First-principles data

* interstitial H near the interface of SiO2 on Si(001) under 1.5% biaxial compression, 8.3 Å into the Si from interface 1, bonded to 2 Si at charge +1, bonded to 1 Si at charge -1: HISS (remark: one site in one model; the same calculation in HSE06 missed its lab check) disproportionation energy U_eff for 2 D^q → D^(q+1) + D^(q−1), q = 0 -0.21 eV
* phosphosilicate glass with one P to eight Si (modelled as Si32P4O74), reaction Si-O + H2O → Si-OH + H-O of one molecule with one Si-O bond, at one 1.65 Å bond picked for a low product, with the attacked Si bonded to 4 O, and the leaving O to 1 P and 1 Si at an angle of 130° to the bond: transition-state theory on r²SCAN+rVV10 (remark: not checked against measurements; the glass is a bond-switching model; rough, as the saddle's unstable mode wasn't resolved; no tunnelling or back reaction) pre-exponential factor including the ZPE term at 900 °C (log10 of the value in s⁻¹) 11.9
* gas-phase dissociation GeCl2(NMe3)⁻ (in loosely held pieces) → GeCl2⁻ + NMe3: ωB97M-V//ωB97X-D3(BJ) (remark: not checked against measurements) energy of dissociation at 0 K 0.22 eV
* gas-phase dissociation SiMe(NH2)3 → SiMe(NH2)2 + NH2: ωB97M-V//ωB97X-D3(BJ) (remark: not checked against measurements) BDE at 0 K 4.84 eV
* perovskite SrTiO3 with 1 Zr for Ti in 4 formula units, (110) film at 0% biaxial strain, space group P1, pseudocubic axes a ≤ b: r²SCAN+rVV10 (remark: not checked against measurements; for one orientation of the dopants; the cell is polar, so this may be a frozen ferroelectric's response; omits the quantum motion that keeps real SrTiO3 non-polar; includes local shifts around the defects) polarization estimated from nominal ionic charges 12.9 μC/cm2
* SiH3 adlayer on the Si-terminated NiSi2(111) surface, simulation cell of 1.15 nm² in the surface plane: rev-vdW-DF2 work function for an areal density of 7.8 adsorbates per nm² 4.66 eV, average Bader charge per adsorbate at a coverage of 7.8 nm⁻² 0.07 e, work function for an areal density of 8.7 adsorbates per nm² 4.73 eV, average Bader charge per adsorbate at a coverage of 8.7 nm⁻² 0.07 e, work function for an areal density of 9.5 adsorbates per nm² 4.80 eV, average Bader charge per adsorbate at a coverage of 9.5 nm⁻² 0.07 e
* adsorbed Ru monomer on TiN(111) with a full NH overlayer that continues the N sublattice, adsorption only, no surface reaction: GGA-PBEsol (remark: the same calculation in r2SCAN+rVV10 missed its lab check; an idealized termination) binding energy relative to the free atom (positive = bound) 4.45 eV
* borosilicate glass with four B to 15 Si (modelled as Si30B8O72), reaction Si-O + HF → Si-F + H-O of one molecule with one Si-O bond, at one 1.62 Å bond picked for a low transition state, with the attacked Si bonded to 4 O, and the leaving O to 2 Si at an angle of 130° to the bond, at the transition state: r²SCAN+rVV10 (remark: the glass is a bond-switching model; the attacked bond doesn't fully break) q_Bader(attacked Si) 3.26 e, partial charge (Bader) on the leaving O -1.58 e, QTAIM charge of the molecule's F atom -0.81 e, atoms-in-molecules (AIM) net charge of the transferred hydrogen 0.69 e
* wz-GaN:Mg,Si with 8.33% Mg and 8.33% Si as percentages of all cation sites, (0001) film, biaxial strain ε = 0%, one Ga40Mg4Si4N48 quasirandom cell, no domain walls: LDA (remark: the same calculation in r2SCAN+rVV10 missed its lab check) effective d33 of a film clamped by its substrate, along the film normal 2.22 pm/V
* adsorbed acetylacetonato complex AlH2(acac) on Ru(0001), acac: acetylacetonate: detailed balance with unit sticking on r²SCAN+rVV10//rev-vdW-DF2 (remark: the same calculation in rev-vdW-DF2 missed its lab check on binding energies) common logarithm of the desorption rate coefficient k_des in s⁻¹ at 200 °C -24.1, common logarithm of the desorption rate coefficient k_des in s⁻¹ at 300 °C -16.8, common logarithm of the desorption rate coefficient k_des in s⁻¹ at 400 °C -11.6
* surface reaction Al(CH3CH(CH2)CH3)(CH3)(ads) → Al(CH3)(ads) + CH3CH(CH2)CH3(ads) on the Al termination of Al3Ti(110): optB88-vdW//rev-vdW-DF2 (remark: the same calculation in rev-vdW-DF2 missed its lab check; no saddle, as the path falls straight to the products) energy of the highest point on the proposed path relative to the adsorbed reactant 0.04 eV
* InGaZnO4 in a low-density amorphous state at 4.75 g/cm³, O atom (bonded to 2 In and 1 Ga; to 2 In and 1 Zn without the defect; 2.08 Å from the defect) at an O vacancy (charge +2; the missing O was bonded to 2 In and 1 Ga; nearest metals In at 2.2 Å, Ga at 2.3 Å, Zn at 2.8 Å and In at 3.3 Å): HSE06 on r²SCAN geometries (remark: such values missed their lab check; a learned potential made the glass; includes a lasting rearrangement of the glass) ¹⁷O quadrupole coupling constant (C_Q) 5.27 MHz
* wurtzite Al0.75Sc0.25N with Lu on 8.33% of the cation sites, stress-free, one quasi-random Al32Sc12Lu4N48 cell: r²SCAN (remark: not checked against measurements) lattice constant a 3.277 Å, lattice constant c 5.036 Å
* GaN(0001), with H on three in four of the top Ga atoms: PBEsol ΔSCF on r²SCAN+rVV10 geometries (remark: its lab check passed, but had no case like this; the slab has an unscreened polarization field) N 1s binding energy (interior line, about 4 Å deep, referenced to the vacuum level, calibrated to one measured line) 402.99 eV
* 4H-carborundum, complex formed by a hydrogen interstitial and a carbon-on-silicon antisite defect, quasi-cubic Si site, spin moment 1 μB in charge state 0 and 0 μB in charge state -1: r²SCAN (remark: such barriers missed their lab check, and real ones can be far lower) classical electron capture barrier at charge 0 from the configuration coordinate diagram 0.01 eV, Marcus barrier for electron capture in charge state 0 0.02 eV, Marcus activation energy for hole capture by the defect in charge state -1 1.14 eV
* beta-trisilicon tetranitride, oxygen interstitial, overall spin moment 0 μB when the defect charge is 0, 1 μB when it is -1: HISS (remark: a lower electronic state was found; one charge is never the lowest (negative U); from an extrapolated curve; such values missed their lab check) reorganization energy in charge state -1, from the optimized geometry of charge state 0 4.42 eV, dimensionless Huang–Rhys coupling constant S for the defect relaxing in charge state -1 from its charge 0 geometry 79
* monoclinic HfO2 [P21/c], interstitial N, net spin 0 μB at charge +1 and 1 μB at charge 0, in a metastable form at charge 0: HISS (remark: depends on the cell's size; this method missed its lab check) trap level E_t − E_v (+/0) 6.32 eV, trap depth E_c − E_t (+/0) 0.25 eV
* gas-phase reaction SeH(nPr) → Se + C3H8: ωB97M(2)//PBE0-D3(BJ) (remark: not checked against measurements) ΔH_rxn at 298 K 157.2 kJ mol⁻¹
* the aqueous cleavage of the Si-O bond of Si(OH)2F-OSi(OH)3 (a cluster model of SiO2) by OH⁻, 4 further explicit waters, etchant at 1 mol/L, associative path: r²SCAN-D4/SMD//B3LYP-D4 (remark: this method missed its lab check) Gibbs free energy barrier at 25 °C (largest rise from the reactants or any preceding minimum) 37.6 kJ mol⁻¹, common logarithm of the transition-state theory (TST) rate per bond per second in 1 molar etchant at 25 °C 6.2
* strontium-doped tetragonal Hf0.5Zr0.5O2 (space group P42/nmc) with Sr on 6.25% of its cation sites and compensating vacancies on 3.12% of its O sites, fully relaxed, single Hf15Zr15Sr2O62 SQS: r²SCAN+rVV10 (remark: not checked against measurements; the tetragonal cell is distorted, and is tetragonal only on average) K_VRH 210 GPa, Hill-averaged shear modulus 83 GPa
* O/diamond(100), coverage 1.0 O nm⁻², adsorbed on the clean 2×1 reconstruction with symmetric dimers, removal of one surface atom as CO(g), lateral cell area of 1.01 nm²: HSE06//r²SCAN+rVV10 (remark: not checked against measurements; an upper bound; r2SCAN+rVV10's magnetism here may be an artefact) lowest removal energy found among the sites, with any ligands supplied by the surface 4.23 eV
* As DB [one Al, one Ga, one In back-bonded] near the Al2O3/As-terminated In0.5Ga0.5As(001) interface, 1.0 Å into the In0.5Ga0.5As from interface 2, the lower As-terminated (001) face of In0.5Ga0.5As against Al2O3, total charge 0, reaction: As-H + HF → As-F + H2: HSE (remark: one path at one site in one model; an end point may not be fully relaxed; the path dips below its start; not checked against measurements) energy difference between final and initial states, E_f − E_i 0.94 eV
* Si0.5Ge0.5(100)-(2×1), with one H on each dimer atom, etch step (*Ge)2(*SiH)GeH + NF2(g) → (*Ge)2(*SiH)Ge• + NHF2(g) (NF2• taking H), 1.22 nm² cell: r²SCAN+rVV10 (remark: one random arrangement of the alloy) outward dipole moment of the cell at the TS relative to the unreacted surface -0.15 e Å, Hirshfeld charge of the reacting Ge in the TS 0.04 e, Hirshfeld charge of the reacting H in the TS -0.03 e, Hirshfeld charge of the reacting N in the TS 0.10 e, shift in the out-of-plane dipole per cell relative to the pre-step surface (positive toward vacuum, after reaction and loss of any volatile product) -0.02 e Å
* reaction Ta((CH3)3CN)(NH2)* → Ta((CH3)3CN)* + NH2* on N-terminated ε-TaN(10-11): r²SCAN+rVV10//rev-vdW-DF2 (remark: the same calculation in rev-vdW-DF2 missed its lab check) reaction barrier measured from the adsorbed reactant 1.08 eV